Calculated properties

Within r2SCAN+U, Ga$_{2}$GeO$_{5}$ [P$\bar{1}$] is found to have a ΔE$_{f}$ of -2.07 eV/atom. Zn$_{4}$CO [P2$_{1}$] was studied in DFT (r2SCAN), where its computed E$_{gap}$ equals 0.00 eV.